Computed values

compound & system & method & remark & initial-state Ge 2p binding-energy shift (relative to the mean line inside the Ge) [eV] \\
\hline
GeO$_2$/Ge(001) structure after nitridation & model's only Ge atom bonded to two Ge, one N and one O in the Ge in a stack & PBEsol on HSE06 geometries & atoms' shifts narrowly missed their lab check; one small model of the interface & 0.24 \\